Q: What does WC give for SnGeS4 [I-4] (remark: doubtful: it includes the strain energy of another functional's geometry)?
A: The GeS2–SnS2 mixing energy (I-42d endmembers as reference) is -4.061 meV per atom.